First-principles data

Crystal & Symmetry & System & Theory & Remark & Result \\
\hline
MoO₁₂W₄ & I4/mmm & Ta-on-W substitution (Ta(W)), 1 in 8 & vdW-DF2 & doubtful: it includes the strain energy of another functional's geometry & substitution energy E_sub -2.71 eV \\
InSnSe3 & P-31m & - & rVV10 & - & elastic constant C33 34.21 GPa; elastic constant C44 3.06 GPa; Poisson's ratio νH in the Hill approximation 0.346 \\